Simulation summary

gaseous W(CO)5(NH3) by PBE0-D3(BJ) → shortest W-C distance (centre to ligand) 1.971 Å, longest W-C distance (centre to ligand) 2.035 Å, W-N distance (centre to ligand) 2.329 Å, intrinsic atomic orbital charge on the central W 0.23 e, Bader charge on the central W 1.54 e
gaseous W(CO)3(N2)⁺, doublet, cation of: tricarbonyl(dinitrogen)tungsten by ωB97X-D3(BJ) → shortest W-C distance (center to ligand) 1.961 Å, longest W-C distance (center to ligand) 2.050 Å, W-N distance (center to ligand) 2.200 Å, smallest C-W-C angle 82 degrees, largest C-W-C angle 94 degrees, smallest C-W-N angle 91 degrees
gaseous W(CO)5⁻, doublet, anion of: pentacarbonyltungsten by ωB97X-D3(BJ) → shortest W-C distance (center to ligand) 1.946 Å, longest W-C distance (center to ligand) 2.038 Å, smallest C-W-C angle 90 degrees, largest C-W-C angle 171 degrees
gaseous W(C6H6)(CO)2⁺, doublet, cation of: (benzene)dicarbonyltungsten by ωB97X-D3(BJ) → shortest W-C distance (center to ligand) 2.069 Å, longest W-C distance (center to ligand) 2.331 Å, C-W-C angle 102 degrees, C-W-C6H6 angle 128 degrees